- MnP2PtY (I-4m2, No. 119): MACE-MPA-0 (machine-learned potential) Hill-averaged shear modulus GH 57.93 GPa, Young's modulus (Voigt–Reuss–Hill average) 151.3 GPa, elastic constant C11 222.3 GPa, elastic constant C12 97.52 GPa, elastic constant C13 85.94 GPa, elastic constant C33 189.5 GPa
- Ti2PtS6 (P-3m1), on the lattice of Hf2PtS6: rev-vdW-DF2 (remark: doubtful: a control may not isolate what it is meant to, or may not be quite as described) Hill-averaged shear modulus GH 21.93 GPa, Young's modulus (Voigt–Reuss–Hill average) 50.29 GPa, elastic constant C11 117.1 GPa, elastic constant C12 20.89 GPa, elastic constant C13 3.79 GPa, elastic constant C33 15.04 GPa
- Ti2CoAl (I4/mmm): PET-OMat-S (machine-learned potential) Hill-averaged shear modulus GH 62.36 GPa, Young's modulus (Voigt–Reuss–Hill average) 161.1 GPa, elastic constant C11 197.8 GPa, elastic constant C12 85.67 GPa, elastic constant C13 105.7 GPa, elastic constant C33 171.3 GPa
- Ta5V2 (I4/mmm, No. 139): MACE-MPA-0 (machine-learned potential) Hill-averaged shear modulus GH 19.93 GPa, Young's modulus (Voigt–Reuss–Hill average) 57.82 GPa, elastic constant C11 257.0 GPa, elastic constant C12 176.1 GPa, elastic constant C13 154.2 GPa, elastic constant C33 261.8 GPa
- Co16FeNi (C2/m, No. 12): MACE-MPA-0 (machine-learned potential) Hill-averaged shear modulus GH 97.78 GPa, Young's modulus (Voigt–Reuss–Hill average) 251.2 GPa, Poisson's ratio from the Hill-averaged bulk and shear moduli 0.285, polycrystalline longitudinal elastic wave velocity vl 6.045 km/s, polycrystalline transverse sound velocity 3.317 km/s, θD from elastic constants 495.4 K
- Ag2Ni7 (P-62m, No. 189), in the Ni7Cu2 lattice: MACE-MPA-0 (machine-learned potential) Hill-averaged shear modulus GH 48.94 GPa, Young's modulus (Voigt–Reuss–Hill average) 139.1 GPa, elastic constant C11 385.6 GPa, elastic constant C12 307.9 GPa, elastic constant C13 185.7 GPa, elastic constant C33 522.9 GPa
- Rh4Sc3Zn (R-3m, No. 166): PET-OMat-S (machine-learned potential) Hill-averaged shear modulus GH 58.74 GPa, Young's modulus (Voigt–Reuss–Hill average) 154.6 GPa, elastic constant C11 220.6 GPa, elastic constant C12 102.9 GPa, elastic constant C13 96.94 GPa, elastic constant C33 227.6 GPa
- CsScHgF6 (P312): SevenNet-0 (machine-learned potential) Hill-averaged shear modulus GH 8.13 GPa, Young's modulus (Voigt–Reuss–Hill average) 21.75 GPa, elastic constant C11 44.97 GPa, elastic constant C12 29.08 GPa, elastic constant C13 12.49 GPa, elastic constant C33 23.48 GPa
- Ca4Ga3Ge (Pmm2): SevenNet-0 (machine-learned potential) Hill-averaged shear modulus GH 15.63 GPa, Young's modulus (Voigt–Reuss–Hill average) 41.11 GPa, Poisson's ratio from the Hill-averaged bulk and shear moduli 0.315, polycrystalline longitudinal elastic wave velocity vl 4.075 km/s, polycrystalline transverse sound velocity 2.117 km/s, θD from elastic constants 237.2 K
- BiMgPb2Sb (Cmc21, No. 36), in the Ca2MgSbBi lattice: GGA-PBEsol Hill-averaged shear modulus GH 14.13 GPa, Young's modulus (Voigt–Reuss–Hill average) 37.80 GPa, Poisson's ratio from the Hill-averaged bulk and shear moduli 0.338, polycrystalline longitudinal elastic wave velocity vl 2.579 km/s, polycrystalline transverse sound velocity 1.276 km/s, θD from elastic constants 138.1 K
- Cu5AgNi2 (I4/mmm): EAM (force field) Hill-averaged shear modulus GH 34.51 GPa, Young's modulus (Voigt–Reuss–Hill average) 94.19 GPa, elastic constant C11 137.9 GPa, elastic constant C12 109.0 GPa, elastic constant C13 100.5 GPa, elastic constant C33 146.9 GPa
- LiO4Tc (Cmcm, No. 63): PET-OMat-S (machine-learned potential) Hill-averaged shear modulus GH 14.79 GPa, Young's modulus (Voigt–Reuss–Hill average) 35.58 GPa, Poisson's ratio from the Hill-averaged bulk and shear moduli 0.203, polycrystalline longitudinal elastic wave velocity vl 3.455 km/s, polycrystalline transverse sound velocity 2.109 km/s, θD from elastic constants 287.3 K
- Au5Ni4 (C2/m): EAM (force field) Hill-averaged shear modulus GH 33.48 GPa, Young's modulus (Voigt–Reuss–Hill average) 93.28 GPa, Poisson's ratio from the Hill-averaged bulk and shear moduli 0.393, polycrystalline longitudinal elastic wave velocity vl 3.500 km/s, polycrystalline transverse sound velocity 1.469 km/s, θD from elastic constants 202.8 K
- As3In7P2Sb2 (Cm, No. 8): PET-OMat-S (machine-learned potential) Hill-averaged shear modulus GH 24.30 GPa, Young's modulus (Voigt–Reuss–Hill average) 61.96 GPa, Poisson's ratio from the Hill-averaged bulk and shear moduli 0.275, HV (empirical estimate) 3.670 GPa, polycrystalline longitudinal elastic wave velocity vl 3.885 km/s, polycrystalline transverse sound velocity 2.166 km/s
- CuTiZn (P6/mmm, No. 191): PET-OMAD-S (machine-learned potential) Hill-averaged shear modulus GH 59.14 GPa, Young's modulus (Voigt–Reuss–Hill average) 152.7 GPa, elastic constant C11 243.5 GPa, elastic constant C12 86.17 GPa, elastic constant C13 66.38 GPa, elastic constant C33 184.8 GPa
- Al2La2N2PdPt (P21/m, No. 11): PET-OMat-S (machine-learned potential) Hill-averaged shear modulus GH 49.87 GPa, Young's modulus (Voigt–Reuss–Hill average) 131.2 GPa, Poisson's ratio from the Hill-averaged bulk and shear moduli 0.315, polycrystalline longitudinal elastic wave velocity vl 4.885 km/s, polycrystalline transverse sound velocity 2.537 km/s, θD from elastic constants 324.3 K